## WSi2 in I4/mmm, W on Si's site paired with interstitial Si, lowest such form found
PBEsol + dilute-defect thermodynamics with r2SCAN vibrations results
remark: not checked against measurements; may not be converged with the cell's size
log10 of the equilibrium defect concentration per lattice site at 400 °C in the stoichiometric crystal: -64.7
log10 ceq (per lattice site) at 400 °C, Si-rich by 0.2 at.%: -76.8
log10 ceq (per lattice site) at 400 °C, W-rich by 0.2 at.%: -45.0